Calculated properties

crystal, space group, method, result
Li3BN2, P21/c, r²SCAN, average self-force constant of Li 71 N/m; average self-force constant of B 605 N/m; average self-force constant of N 368 N/m
monoclinic HgZn₂Te₃, "Cc, no. 9", r2SCAN+rVV10, average self-force constant of Hg 68 N/m; average self-force constant of Zn 84 N/m; average self-force constant of Te 119 N/m
SrMg2S3, P-3m1, r²SCAN, average self-force constant of Sr 109 N/m; average self-force constant of Mg 61 N/m; average self-force constant of S 97 N/m
orthorhombic RbBeF₃, "P2₁2₁2₁, no. 19", r²SCAN, average self-force constant of Rb 39 N/m; average self-force constant of Be 307 N/m; average self-force constant of F 143 N/m
orthorhombic Ba₂Cu₃O₅, "Cmmm, no. 65", r²SCAN, average self-force constant of Ba 107 N/m; average self-force constant of Cu 211 N/m; average self-force constant of O 132 N/m
BeB2C2, Pmmn, r²SCAN, average self-force constant of Be 150 N/m; average self-force constant of B 474 N/m; average self-force constant of C 508 N/m
monoclinic AgGa(SeO₄)₂, "C2/m, no. 12", r²SCAN, average self-force constant of Ag 43 N/m; average self-force constant of Ga 254 N/m; average self-force constant of Se 912 N/m; average self-force constant of O 268 N/m
triclinic Mg₂(SO₃)(SO₄), "P-1, no. 2", r²SCAN, average self-force constant of Mg 157 N/m; average self-force constant of S 996 N/m; average self-force constant of O 346 N/m
trigonal CsAu₃S₂, "P-3m1, no. 164", r2SCAN+rVV10, average self-force constant of Cs 22 N/m; average self-force constant of Au 121 N/m; average self-force constant of S 164 N/m
Na3BiO3, I-43m, r²SCAN, average self-force constant of Na 58 N/m; average self-force constant of Bi 342 N/m; average self-force constant of O 143 N/m
tetragonal BaAl₂Te₄, "P4/nbm, no. 125", r2SCAN+rVV10, average self-force constant of Ba 51 N/m; average self-force constant of Al 134 N/m; average self-force constant of Te 98 N/m
monoclinic PtSeS, "C2/m, no. 12", r2SCAN+rVV10, average self-force constant of Pt 329 N/m; average self-force constant of Se 158 N/m; average self-force constant of S 174 N/m